Task: estimate the r2SCAN+D3(BJ) result for TaScO₄ (P4̄m2, no. 115).
Answer: wavenumber of the lowest-lying optical phonon at the Brillouin zone centre (negative if imaginary) -135.3 cm-1

Task: estimate the DFT (LDA) result for YLiS2O8 (Amm2) (at 15 GPa).
Answer: cell volume per atom 9.8 A^3/atom

Task: estimate the DFT-PBEsol result for Ge4S7Se (R3m).
Answer: cell volume per atom 19.5 A^3/atom

Task: estimate the rev-vdW-DF2 result for Ga₂InAs₃ (Imm2, no. 44) ((010) biaxial strain, ε = +1%) (remark: doubtful: the pseudopotential, basis or grid may have caused an error).
Answer: wavenumber of the lowest-lying optical phonon at the Brillouin zone centre (negative if imaginary) -37.17 cm-1